DFT results

| Formula | Functional | Calculated energy gap [eV] |
|---|---|---|
| orthorhombic Gd2TiO5 | HSE | 5.1 |